r2SCAN+rVV10 gives the reaction Nb-O + H2O → Nb-OH + H-O of one molecule with one Nb-O bond in Nb2O5 in the amorphous state (at one 1.86 Å bond picked for a low transition state and for a low product, with the attacked Nb bonded to 5 O, and the leaving O to 2 Nb at an angle of 110° to the bond, at the transition state) (remark: a learned potential made the glass; other bonds change too; the attacked bond doesn't fully break) a magnitude of the imaginary frequency with all other glass atoms fixed of 988 cm⁻¹, a Nb···O separation of the attacked centre and the leaving atom of 2.06 angstrom, a distance of the molecule's oxygen atom from the attacked niobium atom of 2.24 angstrom, an O(molecule)–H(transferred) distance of 1.19 angstrom and a separation between the departing oxygen and the hydrogen being transferred of 1.27 angstrom. r2SCAN+rVV10 gives the reaction P=O + NH3 → P(NH2)-OH of one molecule with one P=O bond in borophosphosilicate glass with three B and two P to 14 Si (modelled as Si28B6P4O75) (at one 1.46 Å bond picked for a low product, with the attacked P bonded to 4 O, and the double bond's O to 1 P, at the transition state) (remark: the glass is a bond-switching model) a magnitude of the imaginary frequency with all other glass atoms fixed of 1228 cm⁻¹, a distance from the attacked P to the double bond's O of 1.57 Å, a distance of the molecule's nitrogen atom from the attacked phosphorus atom of 1.85 angstrom, a N(molecule)–H(transferred) distance of 1.33 angstrom and a distance from the double bond's O to the transferred H of 1.18 Å. r2SCAN+rVV10 predicts that the reaction Al-O + H2O → Al-OH + H-O of one molecule with one Al-O bond in Al2SiO5 in the amorphous state (transition-state structure, one representative bond of initial length 1.8 Å between the attacked Al (bound to 4 O) and the departing O (bound to 3 Al, at 123° and 127° to the bond)) (remark: a learned potential made the glass; other bonds change too; the attacked bond doesn't fully break) has a magnitude of the imaginary frequency with all other glass atoms fixed of 337 cm⁻¹, an Al···O separation of the attacked centre and the leaving atom of 1.98 angstrom, a distance of the molecule's oxygen atom from the attacked aluminum atom of 2.14 angstrom, an O(molecule)–H(transferred) distance of 1.33 angstrom and a separation between the departing oxygen and the hydrogen being transferred of 1.08 angstrom. r2SCAN+rVV10 gives the reaction Si-C + CH3OH → Si-OCH3 + H-C of one molecule with one Si-C bond in hydrogenated amorphous silicon carbonitride (SiCN:H) with 39% H (modelled as Si36N22C28H54) (at one 1.87 Å bond picked as typical, with the attacked Si bonded to 1 N and 3 C, and the leaving C to 2 H and 2 Si at angles of 105°, 113° and 117° to the bond, at the transition state) (remark: the glass is a bond-switching model) a magnitude of the imaginary frequency with all other glass atoms fixed of 1118 cm⁻¹, a Si···C separation of the attacked centre and the leaving atom of 2.21 angstrom, a distance of the molecule's oxygen atom from the attacked silicon atom of 1.91 angstrom, an O(molecule)–H(transferred) distance of 1.19 angstrom and a separation between the departing carbon and the hydrogen being transferred of 1.36 angstrom. r2SCAN+rVV10 predicts that the reaction Si-O + HF → Si-F + H-O of one molecule with one Si-O bond in densified SiO2 glass (TS for attack on Si with 4 O ligands, at one bond of length 1.65 Å selected for a low transition state, leaving O attached to 2 Si at 123° relative to the bond) (remark: the glass is a bond-switching model) has a magnitude of the imaginary frequency with all other glass atoms fixed of 320 cm⁻¹, a Si···O separation of the attacked centre and the leaving atom of 1.79 angstrom, a distance of the molecule's fluorine atom from the attacked silicon atom of 1.94 angstrom, a F(molecule)–H(transferred) distance of 1.03 angstrom and a separation between the departing oxygen and the hydrogen being transferred of 1.43 angstrom. r2SCAN+rVV10 predicts that the reaction Si-Si + HF → Si-F + H-Si of one molecule with one Si-Si bond in Si-rich a-SiN:H with 13 at.% H (Si52N56H16 model) (at one 2.44 Å bond picked for a low product, with the attacked Si bonded to 3 N and 1 Si, and the leaving Si to 3 N and 1 Si at angles of 90°, 114° and 119° to the bond, at the transition state) (remark: the glass is a bond-switching model; the highest of 2 saddles; a higher saddle may lie on the way) has a magnitude of the imaginary frequency with all other glass atoms fixed of 752 cm⁻¹, a distance between the attacked and leaving Si atoms of 2.82 angstrom, a distance of the molecule's fluorine atom from the attacked silicon atom of 2.75 angstrom, a F(molecule)–H(transferred) distance of 1.21 angstrom and a separation between the departing silicon and the hydrogen being transferred of 1.87 angstrom. r2SCAN+rVV10 gives the reaction Si-CH3 + H2O → Si-OH + CH4 of one molecule with one Si-CH3 bond in Si22C22O33H66 model of organosilicate glass (SiCOH) with a methyl-to-silicon ratio of 1 (TS geometry, one site chosen for a low TS energy (before reaction: bond length 1.84 Å, Si under attack bound to 3 O and 1 C, departing C bound to 3 H and 1 Si at 111°, 111° and 112° from the bond)) (remark: the glass is a bond-switching model) a magnitude of the imaginary frequency with all other glass atoms fixed of 1127 cm⁻¹, a Si···C separation of the attacked centre and the leaving atom of 2.23 angstrom, a distance of the molecule's oxygen atom from the attacked silicon atom of 1.76 angstrom, an O(molecule)–H(transferred) distance of 1.11 angstrom and a separation between the departing carbon and the hydrogen being transferred of 1.51 angstrom. r2SCAN+rVV10 predicts that the reaction Al-O + H2O → Al-OH + H-O of one molecule with one Al-O bond in amorphous Zr2Al2O7 (at one 1.82 Å bond picked as typical, with the attacked Al bonded to 5 O, and the leaving O to 1 Al and 2 Zr at angles of 108° and 136° to the bond, at the transition state) (remark: a learned potential made the glass; other bonds change too; the attacked bond doesn't fully break; a higher saddle may lie on the way) has a magnitude of the imaginary frequency with all other glass atoms fixed of 603 cm⁻¹, an Al···O separation of the attacked centre and the leaving atom of 1.93 angstrom, a distance of the molecule's oxygen atom from the attacked aluminum atom of 2.50 angstrom, an O(molecule)–H(transferred) distance of 1.20 angstrom and a separation between the departing oxygen and the hydrogen being transferred of 1.23 angstrom. r2SCAN+rVV10 gives the reaction Si-Si + H2O → Si-OH + H-Si of one molecule with one Si-Si bond in silicon (amorphous, hydrogenated, 10 at.% H, cell formula H12Si108) (at one 2.45 Å bond picked for a low transition state, with the attacked Si bonded to 1 H and 3 Si, and the leaving Si to 4 Si at angles of 109°, 119° and 122° to the bond, at the transition state) (remark: a learned potential made the glass) a magnitude of the imaginary frequency with all other glass atoms fixed of 158 cm⁻¹, a distance between the attacked and leaving Si atoms of 3.02 angstrom, a distance of the molecule's oxygen atom from the attacked silicon atom of 1.83 angstrom, an O(molecule)–H(transferred) distance of 1.03 angstrom and a separation between the departing silicon and the hydrogen being transferred of 2.24 angstrom. r2SCAN+rVV10 predicts that the reaction Si-O + NH3 → Si-NH2 + H-O of one molecule with one Si-O bond in organosilicate glass (SiCOH) with two methyl groups to three Si (modelled as Si27C18O45H54) (at one 1.61 Å bond picked as typical, with the attacked Si bonded to 4 O, and the leaving O to 2 Si at an angle of 139° to the bond, at the transition state) (remark: the glass is a bond-switching model) has a magnitude of the imaginary frequency with all other glass atoms fixed of 616 cm⁻¹, a Si···O separation of the attacked centre and the leaving atom of 2.37 angstrom, a distance of the molecule's nitrogen atom from the attacked silicon atom of 1.81 angstrom, a N(molecule)–H(transferred) distance of 1.16 angstrom and a separation between the departing oxygen and the hydrogen being transferred of 1.35 angstrom. r2SCAN+rVV10 predicts that the reaction Si-O + HF → Si-F + H-O of one molecule with one Si-O bond in Si2N2O in the amorphous state (transition state of the attack on Si with 3 O and 1 N neighbours, at one 1.63 Å bond chosen for a low-lying TS, the departing O joined to 2 Si at 122° to the bond) (remark: a learned potential made the glass; the attacked bond doesn't fully break) has a magnitude of the imaginary frequency with all other glass atoms fixed of 538 cm⁻¹, a Si···O separation of the attacked centre and the leaving atom of 1.75 angstrom, a distance of the molecule's fluorine atom from the attacked silicon atom of 1.96 angstrom, a F(molecule)–H(transferred) distance of 1.08 angstrom and a separation between the departing oxygen and the hydrogen being transferred of 1.34 angstrom. r2SCAN+rVV10 predicts that the reaction Si-O + NH3 → Si-NH2 + H-O of one molecule with one Si-O bond in amorphous MgSiO3 (at one 1.61 Å bond picked as typical, with the attacked Si bonded to 4 O, and the leaving O to 1 Si and 3 Mg at angles of 82°, 99° and 113° to the bond, at the transition state) (remark: a learned potential made the glass; other bonds change too; the attacked bond doesn't fully break) has a magnitude of the imaginary frequency with all other glass atoms fixed of 1299 cm⁻¹, a Si···O separation of the attacked centre and the leaving atom of 1.72 angstrom, a distance of the molecule's nitrogen atom from the attacked silicon atom of 1.87 angstrom, a N(molecule)–H(transferred) distance of 1.38 angstrom and a separation between the departing oxygen and the hydrogen being transferred of 1.21 angstrom. r2SCAN+rVV10 gives the reaction Hf-O + H2O → Hf-OH + H-O of one molecule with one Hf-O bond in HfO2 in the amorphous state (transition-state structure, one representative bond of initial length 2.48 Å between the attacked Hf (bound to 7 O) and the departing O (bound to 3 Hf, at 96° and 138° to the bond)) (remark: a learned potential made the glass; other bonds change too) a magnitude of the imaginary frequency with all other glass atoms fixed of 115 cm⁻¹, a Hf···O separation of the attacked centre and the leaving atom of 3.04 angstrom, a distance of the molecule's oxygen atom from the attacked hafnium atom of 2.71 angstrom, an O(molecule)–H(transferred) distance of 1.11 angstrom and a separation between the departing oxygen and the hydrogen being transferred of 1.41 angstrom. r2SCAN+rVV10 gives the reaction Si-F + HF → Si-F + HF of one molecule with one Si-F bond in fluorosilicate glass (SiOF) with 7% F (modelled as Si36F8O68) (at one 1.58 Å bond picked for a low transition state, with the attacked Si bonded to F at 1.58, O at 1.60, O at 1.61 and O at 1.61 Å, and the leaving F to Si at 1.58 Å, the 2nd of 2 such, at the transition state) (remark: the glass is a bond-switching model) a magnitude of the imaginary frequency with all other glass atoms fixed of 459 cm⁻¹, a Si···F separation of the attacked centre and the leaving atom of 1.89 angstrom, a distance of the molecule's fluorine atom from the attacked silicon atom of 1.83 angstrom, a F(molecule)–H(transferred) distance of 1.22 angstrom and a separation between the departing fluorine and the hydrogen being transferred of 1.11 angstrom. r2SCAN+rVV10 gives the reaction Si-N + H2 → Si-H + H-N of one molecule with one Si-N bond in amorphous Si3N4 (at one 1.74 Å bond picked as typical, with the attacked Si bonded to 4 N, and the leaving N to 3 Si at angles of 109° and 130° to the bond, at the transition state) (remark: a learned potential made the glass; the attacked bond doesn't fully break) a magnitude of the imaginary frequency with all other glass atoms fixed of 1312 cm⁻¹, a Si···N separation of the attacked centre and the leaving atom of 1.86 angstrom, an internuclear distance r between the target silicon and the molecule's hydrogen atom that attacks it of 1.74 angstrom, a distance between the attacking H of the molecule and the transferred H of 1.11 angstrom and a separation between the departing nitrogen and the hydrogen being transferred of 1.22 angstrom. r2SCAN+rVV10 gives the reaction Ti-O + NH3 → Ti-NH2 + H-O of one molecule with one Ti-O bond in TiO2 in the amorphous state (TS, one site selected for low ETS: d(Ti–O) = 1.92 Å, CN(attacked Ti) = 5 O, CN(leaving O) = 3 Ti, angles to the bond 105° and 114°) (remark: a learned potential made the glass; other bonds change too; the attacked bond doesn't fully break) a magnitude of the imaginary frequency with all other glass atoms fixed of 464 cm⁻¹, a Ti···O separation of the attacked centre and the leaving atom of 2.07 angstrom, a distance of the molecule's nitrogen atom from the attacked titanium atom of 2.39 angstrom, a N(molecule)–H(transferred) distance of 1.55 angstrom and a separation between the departing oxygen and the hydrogen being transferred of 1.04 angstrom. r2SCAN+rVV10 predicts that the reaction Si-CH3 + HF → Si-F + CH4 of one molecule with one Si-CH3 bond in hydrogenated amorphous silicon carbide (SiC:H) with 42% H (modelled as Si40C44H60) (at one 1.86 Å bond picked as typical, with the attacked Si bonded to 4 C, and the leaving C to 3 H and 1 Si at angles of 107°, 113° and 114° to the bond, at the transition state) (remark: the glass is a bond-switching model; other bonds change too) has a magnitude of the imaginary frequency with all other glass atoms fixed of 129 cm⁻¹, a Si···C separation of the attacked centre and the leaving atom of 2.39 angstrom, a distance of the molecule's fluorine atom from the attacked silicon atom of 2.78 angstrom, a F(molecule)–H(transferred) distance of 1.72 angstrom and a separation between the departing carbon and the hydrogen being transferred of 1.13 angstrom. r2SCAN+rVV10 gives the reaction Si-O + HF → Si-F + H-O of one molecule with one Si-O bond in Si40O70 model of amorphous SiOₓ with x = 1.75 (one 1.62 Å bond taken as typical, in a 125° Si–O–Si linkage with 4 O on the attacked Si and 2 Si on the leaving-group O, on reaching the transition state) (remark: the glass is a bond-switching model; the attacked bond doesn't fully break) a magnitude of the imaginary frequency with all other glass atoms fixed of 491 cm⁻¹, a Si···O separation of the attacked centre and the leaving atom of 1.77 angstrom, a distance of the molecule's fluorine atom from the attacked silicon atom of 1.96 angstrom, a F(molecule)–H(transferred) distance of 1.21 angstrom and a separation between the departing oxygen and the hydrogen being transferred of 1.16 angstrom. r2SCAN+rVV10 predicts that the reaction C=C + H2O → C(OH)-CH of one molecule with one C=C bond in hydrogenated amorphous carbon (a-C:H) with 36% H (modelled as C96H54) (at one 1.33 Å bond picked as typical, with the attacked C bonded to 3 C, and the double bond's other C to 3 C at angles of 108° and 125° to the bond, at the transition state) (remark: the glass is a bond-switching model; the highest of 2 saddles) has a magnitude of the imaginary frequency with all other glass atoms fixed of 258 cm⁻¹, a distance from the attacked C to the double bond's other C of 1.46 Å, a distance of the molecule's oxygen atom from the attacked carbon atom of 2.24 angstrom, an O(molecule)–H(transferred) distance of 2.09 angstrom and a distance from the double bond's other C to the transferred H of 1.09 Å. r2SCAN+rVV10 predicts that the reaction B-O + H2O → B-OH + H-O of one molecule with one B-O bond in borosilicate glass (BSG) with 4 B atoms per 15 Si atoms (Si30B8O72 cell) (transition state of attack on B bonded to 3 O at one representative 1.37 Å bond, leaving O bonded to 1 B and 1 Si, 130° bond angle at that O) (remark: the glass is a bond-switching model) has a magnitude of the imaginary frequency with all other glass atoms fixed of 1187 cm⁻¹, a B···O separation of the attacked centre and the leaving atom of 1.64 angstrom, a distance of the molecule's oxygen atom from the attacked boron atom of 1.53 angstrom, an O(molecule)–H(transferred) distance of 1.26 angstrom and a separation between the departing oxygen and the hydrogen being transferred of 1.21 angstrom. r2SCAN+rVV10 gives the reaction Si-H + CH3OH → Si-OCH3 + H2 of one molecule with one Si-H bond in a-SiN:H with 20 at.% H (Si44N62H26 model) (at one 1.49 Å bond picked for a low product, with the attacked Si bonded to 1 H and 3 N, and the leaving H to 1 Si, at the transition state) (remark: the glass is a bond-switching model) a magnitude of the imaginary frequency with all other glass atoms fixed of 1052 cm⁻¹, a Si···H separation of the attacked centre and the leaving atom of 1.67 angstrom, a distance of the molecule's oxygen atom from the attacked silicon atom of 1.87 angstrom, an O(molecule)–H(transferred) distance of 1.13 angstrom and a distance between the leaving H and the transferred H of 1.08 angstrom. r2SCAN+rVV10 predicts that the reaction B-N + HF → B-F + H-N of one molecule with one B-N bond in H-containing amorphous SiBCN (8 at.% H, simulated as Si28B24N54C8H10) (at one 1.51 Å bond picked as typical, with the attacked B bonded to 2 N and 1 C, and the leaving N to 1 B and 2 Si at angles of 124° and 140° to the bond, at the transition state) (remark: the glass is a bond-switching model; the attacked bond doesn't fully break) has a magnitude of the imaginary frequency with all other glass atoms fixed of 765 cm⁻¹, a B···N separation of the attacked centre and the leaving atom of 1.62 angstrom, a distance of the molecule's fluorine atom from the attacked boron atom of 1.87 angstrom, a F(molecule)–H(transferred) distance of 1.13 angstrom and a separation between the departing nitrogen and the hydrogen being transferred of 1.31 angstrom. r2SCAN+rVV10 predicts that the reaction Hf-O + HCl → Hf-Cl + H-O of one molecule with one Hf-O bond in amorphous HfSiO4 (at one 2.11 Å bond picked as typical, with the attacked Hf bonded to 6 O, and the leaving O to 1 Si and 2 Hf at angles of 92° and 135° to the bond, at the transition state) (remark: a learned potential made the glass; the attacked bond doesn't fully break) has a magnitude of the imaginary frequency with all other glass atoms fixed of 149 cm⁻¹, a Hf···O separation of the attacked centre and the leaving atom of 2.14 angstrom, a distance of the molecule's chlorine atom from the attacked hafnium atom of 3.00 angstrom, a Cl(molecule)–H(transferred) distance of 1.28 angstrom and a separation between the departing oxygen and the hydrogen being transferred of 1.96 angstrom. r2SCAN+rVV10 predicts that the reaction Si-C + NH3 → Si-NH2 + H-C of one molecule with one Si-C bond in hydrogenated a-SiCN containing 21 atom % H (Si46N32C26H28 supercell) (at one 1.92 Å bond picked for a low transition state, with the attacked Si bonded to 1 H, 1 N and 2 C, and the leaving C to 1 H and 3 Si at angles of 97°, 112° and 133° to the bond, at the transition state) (remark: the glass is a bond-switching model) has a magnitude of the imaginary frequency with all other glass atoms fixed of 227 cm⁻¹, a Si···C separation of the attacked centre and the leaving atom of 2.83 angstrom, a distance of the molecule's nitrogen atom from the attacked silicon atom of 1.85 angstrom, a N(molecule)–H(transferred) distance of 1.04 angstrom and a separation between the departing carbon and the hydrogen being transferred of 1.96 angstrom.